First-principles data

| compound | symmetry | functional | remark | E_f [eV/atom] |
|---|---|---|---|---|
| RbIF | I4/mmm, no. 139 | PET-MAD-S 1.6 (machine-learned potential) | - | -2.02 |
| C14H10Sb4 | P-1, no. 2 | r2SCAN+D4 | doubtful: it includes the strain energy of another functional's geometry | 0.16 |